Formula; Symmetry; System; Functional; Result; lab value
Ba7Ga6C36; P-62m; -; r²SCAN; incompressibility 100 GPa; -
Tl2YSb4O12Cl; P-31c; -; r2SCAN+rVV10; "mass density 6.34 g/cm³; E_hull (compound itself excluded from the hull) 8 meV per atom; energy of cohesion 4.60 eV/atom"; -
K2CuAlP2; P-4m2; -; r2SCAN+rVV10; "layer exfoliation energy 18.3 meV/Å²; E_exf (no vdW term) 8.6 meV/Å²"; -
KNpO4; Cmmm; -; HSE06; calculated band gap Eg 2.89 eV; -
ordered Ga0.5Al0.5N; P3m1; -; HSE06; "calculated Eg (direct) 4.24 eV; calculated Eg (with SOC) 4.23 eV; mass density 4.76 g/cm³; E_hull (compound itself excluded from the hull) 8 meV per atom"; -
ZnNiP2S6; P21; -; HSE06; calculated band gap Eg 2.75 eV; -
UO3; Pm-3m; -; r²SCAN; "shear modulus 66 GPa; E-modulus 174 GPa"; -
GeSeS; Pc; -; r²SCAN; electronic dielectric permittivity εel (r2SCAN meta-GGA) 5.45; -
B2TeO6; P-1; -; r2SCAN+D4; incompressibility 50 GPa; -
Hf2ZrO5Se; P21/c; -; r2SCAN+rVV10; enthalpy of formation -3.44 eV/atom; -
BaZr2Ru3PtAl2; P4/nmm; -; r²SCAN; enthalpy of formation -0.74 eV/atom; -
GaTeI; P21/c; -; HSE06; calculated Eg (direct) 2.53 eV; -
Fe4BeGeB2; I4/mcm; (001) surface, slab: large; learned potential, on a structure that it relaxed and DFT didn't; "MLIP adsorption energy of COOH at the MLIP-relaxed geometry, without DFT relaxation -0.99 eV; MLIP adsorption energy of HCOO at the MLIP-relaxed geometry, without DFT relaxation -1.26 eV; MLIP adsorption energy difference (COOH minus HCOO) on an MLIP-relaxed structure without DFT relaxation 0.26 eV"; -
Y2Sc2C3(1 0 0) surface; I213; atoms: as cut; r2SCAN+rVV10; "semilocal IP 3.75 eV; semilocal EA 2.95 eV"; -
Ag2Hg2SiSe3S2; P21; -; r²SCAN; "hydrogenic donor binding energy 6.3 meV; hydrogenic donor radius 68.3 Å; ε_static (point-charge screening) 16.6"; -
KCa2Ta3O10; P-1; -; HSE06; calculated band gap Eg 4.28 eV; -
Ir31Cu; Pm-3m; spin-restricted; r²SCAN; enthalpy of formation 0.01 eV/atom; -
Ba2AlTaO6; Fm-3m; -; G₀W₀@r2SCAN; calculated difference between the direct and fundamental G0W0 band gaps without excitonic effects 0.00 eV; -
Ca7Pb2Ge7F48; R3; -; DD-RSH-CAM with spin-orbit coupling; calculated band gap Eg 8.08 eV; -
Pt2Ti13N12; P-3m1; -; r²SCAN; enthalpy of formation -1.81 eV/atom; -
MoTe2; P63/mmc; -; HSE06+D3; calculated band gap Eg 0.88 eV; band gap = 1.0 eV (2H, indirect, bulk)
Mn3FeSi4; R3; -; r²SCAN; magnetization M 0.90 μB/atom; -
V3Mn5Si16; I4/mmm; dilute As solute; r²SCAN; "solution energy of As relative to its pure element 0.87 eV; E_sol(As) at the solubility limit 1.12 eV; relaxation volume of the As solute 3.8 Å^3; ΔH_sol(saturation) − ΔH_sol(elemental reference) 0.25 eV"; -
ordered LaGa0.5Al0.5O3; R-3; -; HSEsol; calculated band gap Eg 5.79 eV; -